Computed values

gas-phase dissociative electron attachment e⁻ + BBr3(SMe2) → BBr2(SMe2) + Br⁻ / PBE0-D3(BJ)//ωB97X-D3(BJ) (remark: not checked against measurements) / thermodynamic energy threshold E_thr at 0 K: 0.59 eV
gas-phase dissociative ionization e⁻ + GaF3(PMe3) → GaF3 + PMe3⁺ + 2 e⁻ / B2GP-PLYP-D3(BJ)//ωB97X-D3(BJ) (remark: not checked against measurements) / thermodynamic energy threshold E_thr at 0 K: 9.44 eV
the gas-phase dissociative electron attachment e⁻ + CHClBrI → CHClBr + I⁻ / CCSD(T)//ωB97X-D3(BJ) (remark: not checked against measurements) / thermodynamic energy threshold E_thr at 0 K: -1.06 eV
electron-induced dipolar dissociation of gaseous CoCl2 into Cl⁻ and CoCl⁺ / ωB97M-V//ωB97X-D3(BJ) (remark: not checked against measurements) / thermodynamic energy threshold E_thr at 0 K: 9.32 eV
reaction BCl2(OH2)(g) + e⁻ → BCl2⁻(g) + H2O(g) / ωB97M-V//ωB97X-D3(BJ) (remark: not checked against measurements) / thermodynamic energy threshold E_thr at 0 K: -1.10 eV
OsO2 + Cl⁺ + 2e⁻ channel in the electron ionization of gas-phase OsO2Cl / CCSD(T)//ωB97X-D3(BJ) (remark: not checked against measurements; some of this molecule's thresholds have a large triples correction) / thermodynamic energy threshold E_thr at 0 K: 16.95 eV
the gas-phase ion-pair formation e⁻ + RuO(OH) → Ru(OH)⁺ + O⁻ + e⁻ / PBE0-D3(BJ)//ωB97X-D3(BJ) (remark: not checked against measurements; a ground state's spin is unsure) / thermodynamic energy threshold E_thr at 0 K: 11.28 eV
gas-phase dissociative ionization e⁻ + InH2Me → InH2⁺ + CH3 + 2 e⁻ / B2GP-PLYP-D3(BJ)//ωB97X-D3(BJ) (remark: not checked against measurements) / thermodynamic energy threshold E_thr at 0 K: 9.33 eV
the gas-phase dissociative electron attachment e⁻ + AsH2(NH2) → AsH(NH2)⁻ + H / CCSD(T)//ωB97X-D3(BJ) (remark: not checked against measurements) / thermodynamic energy threshold E_thr at 0 K: 2.09 eV
gas-phase ion-pair formation e⁻ + MeNH2 → CH2NH2⁺ + H⁻ + e⁻, parent molecule: methylamine / ωB97M-V//ωB97X-D3(BJ) (remark: not checked against measurements) / thermodynamic energy threshold E_thr at 0 K: 9.37 eV
gas-phase ion-pair formation e⁻ + 1,3-C4F6 → CF2CFCFCF⁺ (rearranged) + F⁻ + e⁻, parent molecule: hexafluoro-1,3-butadiene / CCSD(T)//ωB97X-D3(BJ) (remark: not checked against measurements) / thermodynamic energy threshold E_thr at 0 K: 9.27 eV
dissociative ionization of gas-phase C2H5I by electron impact to give C2H5⁺ + I + 2e⁻, parent molecule: iodoethane / r2SCAN-D4//ωB97X-D3(BJ) / thermodynamic energy threshold E_thr at 0 K: 10.47 eV